Calculated properties

- NH2/NH3-terminated AlN(0001) (3:1, one adsorbate on each top Al atom), Al atom (bonded to 2 C and Cl, and to N of the surface) of intact adsorbed AlMe2Cl, coverage 1.00 per nm²: PBEsol ΔSCF on r2SCAN+rVV10 geometries (remark: its lab check passed, but had no case like this; the slab has an unscreened polarization field; the slab's own field lowers the top's lines by roughly 0.55 eV against the substrate's; its calibration, in a metal, may not carry over) Al 2p3/2 XPS peak position on a binding-energy scale zeroed at the adsorbate-free surface's vacuum level and calibrated with one measured line 76.99 eV
- clean α-Al2O3(0001) slab, surface Al atom (bonded to 3 O, and to N of the adsorbate; 0.4 Å above the adsorbate-free surface's top heavy atom) beside intact adsorbed benzotriazole, coverage 0.73 per nm²: r2SCAN ΔSCF on r2SCAN+rVV10 geometries (remark: its lab check passed, but had no case like this; its calibration, in a metal, may not carry over) Al 2p3/2 XPS peak position on a binding-energy scale zeroed at the adsorbate-free surface's vacuum level and calibrated with one measured line 78.30 eV
- bare NiAl (110) substrate, surface Al atom (bonded to 6 Ni and 3 Al, and to Cl and P of the adsorbate; level with the adsorbate-free surface's top heavy atom) beside reacted PCl3 (split into P (on Al and Ni) and 3 × Cl (on Al and Ni)), coverage 1.08 per nm²: RPBE ΔSCF on r2SCAN+rVV10 geometries (remark: its lab check passed, but had no case like this; its calibration, in a metal, may not carry over; other products may be lower) EB(Al 2p3/2) (EF = 0, calibrated to one experimental line) 73.16 eV
- bare RuAl (110) substrate, surface Al atom (bonded to 6 Ru and 3 Al, and to 2 C of the adsorbate; 0.3 Å below the adsorbate-free surface's top heavy atom) beside reacted HfCp(NMe2)3 (split into C11H22HfN3 (on Al and Ru) and H (on Ru)), coverage 1.00 per nm²: RPBE ΔSCF on r2SCAN+rVV10 geometries (remark: its lab check passed, but had no case like this; its calibration, in a metal, may not carry over; other products may be lower) EB(Al 2p3/2) (EF = 0, calibrated to one experimental line) 72.01 eV